When Rh impurity at the coincidence interface of (111)-oriented Cu and (0001)-oriented Ru (most stable site, one solute atom per 0.72 nm², matched at 13:12 surface cells, rotated by 16.1°, Ru strained by -2.7% and -2.7%) is calculated with DFT-r2SCAN (remark: an idealized interface, with no sites tried inside the Ru), the shortest Rh-Cu distance from the solute is 2.48 Å, the shortest Rh-Ru distance from the solute is 2.57 Å, the Rh solute charge from Bader analysis is -0.37 e and the Voronoi atomic volume of segregated Rh is 12.6 Å^3.